Simulation summary

According to PBE0-D3(BJ)//ωB97X-D3(BJ), the gas-phase oxidative addition Ir(MeCp) + NH3 → IrH(MeCp)(NH2) (remark: the same calculation in ωB97M-V missed its lab check on transition metals' reaction enthalpies; strong spin-orbit coupling is left out) has an enthalpy of reaction at 298 K of -297.1 kJ/mol.
At the PW6B95-D3(BJ)//ωB97X-D3(BJ) level, the gas-phase protolysis Rh(Me-amd)(CO)2 + HCl → RhCl(CO)2 + HMe-amd (HMe-amd: N,N'-dimethylacetamidine, Me-amd: N,N'-dimethylacetamidinate) (remark: the same calculation in ωB97M-V missed its lab check on transition metals' reaction enthalpies) shows an enthalpy of reaction at 298 K of 41.8 kJ/mol.
At the ωB97M-V//ωB97X-D3(BJ) level, the gas-phase ligand exchange Pt(CH3)3Cp + AlH3 → PtH(CH3)3 + AlH2Cp (remark: not checked against measurements; a species has a lower, rearranged form) shows an enthalpy of reaction at 298 K of 87.4 kJ/mol, a Gibbs free energy of the products relative to the reactants at 100 °C and 1 bar of 73.8 kJ/mol, a Gibbs free energy of the products relative to the reactants at 200 °C and 1 bar of 70.0 kJ/mol, a Gibbs free energy of the products relative to the reactants at 300 °C and 1 bar of 66.2 kJ/mol and a Gibbs free energy of the products relative to the reactants at 400 °C and 1 bar of 62.3 kJ/mol.
At the PBE0-D3(BJ)//ωB97X-D3(BJ) level, the bimolecular gas-phase abstraction step SiH₃ + NbCl₅ → SiH₃Cl + NbCl₄ (remark: the same calculation in ωB97M-V missed its lab check on transition metals' reaction enthalpies) shows an enthalpy of reaction at 298 K of -165.7 kJ/mol.
According to ωB97M-V//PBE0-D3(BJ), the gas-phase reaction Mo((CH3)3CN)2(N(CH3)2)2 → MoH((CH3)3CN)2(N(CH3)2) + CH3NCH2 (remark: not checked against measurements) has a reaction enthalpy at 298 K of 141.7 kJ/mol.
According to ωB97M-V//PBE0-D3(BJ), the gas-phase reaction Cu(OMe) → CuH + HCHO (remark: not checked against measurements) has a reaction enthalpy at 298 K of 67.5 kJ/mol, a Gibbs free energy change of the reaction at 298 K and 1 bar of 29 kJ/mol, a Gibbs free energy change of the reaction at 500 K and 1 bar of 3 kJ/mol and a Gibbs free energy change of the reaction at 700 K and 1 bar of -24 kJ/mol.
According to PBE0-D3(BJ), the gas-phase reaction Se(OtBu)2 + H2O → Se(OH)(OtBu) + tBuOH (remark: not checked against measurements) has a reaction enthalpy at 298 K of 13.5 kJ/mol and an entropy change of the reaction at 298 K and 1 bar of 41 J/(mol K).
According to r²SCAN-D4//PBE0-D3(BJ), the gas-phase reaction ScCl3 → ScCl2 + Cl (remark: not checked against measurements) has a reaction enthalpy at 298 K of 503.3 kJ/mol.
According to r²SCAN-D4//PBE0-D3(BJ), the gas-phase reaction InEt3 + H2S → InEt2(SH) + C2H6 (remark: not checked against measurements) has a reaction enthalpy at 298 K of -145.1 kJ/mol.
According to PBE0-D3(BJ)//ωB97X-D3(BJ), the gas-phase conversion of TiBr₄ to TiBr₃I via protonolysis by HI with release of HBr (remark: the same calculation in ωB97M-V missed its lab check on transition metals' reaction enthalpies) has an enthalpy of reaction at 298 K of 8.6 kJ/mol.
According to PBE0-D3(BJ), the gas-phase reaction Mo(iPr-amd)3 + H2 → MoH(iPr-amd)2 + HiPr-amd (iPr-amd: N,N'-diisopropylacetamidinato) (remark: not checked against measurements) has a reaction enthalpy at 298 K of 154.0 kJ/mol and an entropy change of the reaction at 298 K and 1 bar of 133 J/(mol K).
At the r²SCAN-D4//PBE0-D3(BJ) level, the gas-phase reaction MoCl4(PMe3)2 + H2 → MoHCl3(PMe3)2 + HCl (remark: not checked against measurements) shows a reaction enthalpy at 298 K of 93.8 kJ/mol.
At the PBE0-D3(BJ)//ωB97X-D3(BJ) level, the gas-phase protolysis Ir(acac)(CO)2 + CH3OH → Ir(CH3O)(CO)2 + Hacac (Hacac: acetylacetone (enol), acac: acetylacetonate) (remark: the same calculation in ωB97M-V missed its lab check on transition metals' reaction enthalpies) shows an enthalpy of reaction at 298 K of 136.5 kJ/mol.
According to CCSD(T)//PBE0-D3(BJ), the gas-phase reaction Cu(OEt) → Cu(OH) + C2H4 (remark: not checked against measurements; a large T1 diagnostic) has a reaction enthalpy at 298 K of 50.8 kJ/mol.
At the RPBE//PBE0-D3(BJ) level, the gas-phase reaction Rh(cod)Cp → RhCp + cod (cod: 1,5-cyclooctadiene) (remark: not checked against measurements) shows a reaction enthalpy at 298 K of 295.2 kJ/mol.
According to r²SCAN-D4//ωB97X-D3(BJ), the gas-phase abstraction Ni(acac)2 + H → Ni(CH3C(O)CHC(CH2)O)(acac) + H2 (acac: acetylacetonate) (remark: the same calculation in ωB97M-V missed its lab check on transition metals' reaction enthalpies; a ground state's spin is unsure) has an enthalpy of reaction at 298 K of -59.3 kJ/mol.
According to ωB97M-V//PBE0-D3(BJ), the gas-phase reaction MoBr4 + SiH4 → MoHBr3 + SiH3Br (remark: not checked against measurements) has a reaction enthalpy at 298 K of 28.1 kJ/mol, a Gibbs free energy change of the reaction at 298 K and 1 bar of 18 kJ/mol, a Gibbs free energy change of the reaction at 500 K and 1 bar of 9 kJ/mol and a Gibbs free energy change of the reaction at 700 K and 1 bar of -1 kJ/mol.
According to CCSD(T)//PBE0-D3(BJ), the gas-phase reaction Zn(OEt)2 + HF → ZnF(OEt) + EtOH (remark: not checked against measurements) has a reaction enthalpy at 298 K of -23.0 kJ/mol.
According to rev-vdW-DF2//PBE0-D3(BJ), the gas-phase reaction Rh(Me-amd)(CO)2 → Rh(CO)2 + Me-amd (Me-amd: N,N'-dimethylacetamidinate) (remark: not checked against measurements) has a reaction enthalpy at 298 K of 374.1 kJ/mol.
According to CCSD(T)//PBE0-D3(BJ), the gas-phase reaction Al(N(CH3)2)2I → Al(N(CH3)2)(CH3N)I + CH3 (remark: not checked against measurements) has a reaction enthalpy at 298 K of 363.8 kJ/mol.
According to PW6B95-D3(BJ)//ωB97X-D3(BJ), the gas-phase reaction H2O + SiCl(OSiH3)3 → HCl + Si(OH)(OSiH3)3 (second reactant: a molecular model of a chloride; surface modeled: silica) (remark: not checked against measurements) has an enthalpy of reaction at 298 K of -12.2 kJ/mol.
According to ωB97M(2)//PBE0-D3(BJ), the gas-phase reaction W(NEt2)6 + H2O → W(NEt2)5(OH) + HNEt2 (remark: not checked against measurements) has a reaction enthalpy at 298 K of -67.6 kJ/mol.
At the CCSD(T)//ωB97X-D3(BJ) level, the gas-phase abstraction pathway from MoF₅ + H to MoF₄ + HF (remark: the same calculation in ωB97M-V missed its lab check on transition metals' reaction enthalpies) shows an enthalpy of reaction at 298 K of -180.0 kJ/mol.
At the RPBE//PBE0-D3(BJ) level, the gas-phase reaction CH2ICHO → CH2CO + HI (remark: not checked against measurements) shows a reaction enthalpy at 298 K of 30.9 kJ/mol.